short-circuited Rh(110)/HfO<sub>2</sub>(100)/Rh(110) capacitor with a tetragonal (P42/nmc) film, 8 cation planes, film clamped to the polar phase's lattice, pseudocubic indices, fourfold axis in-plane along the polar phase's long axis, fcc Rh strained to the film, abrupt single-domain model / LDA on r²SCAN+rVV10 geometries (remark: not checked against measurements) / ΔE vs. the same capacitor with a polar film 83 meV per formula unit / areal interface-plus-field energy relative to the polar capacitor 0.02 J/m2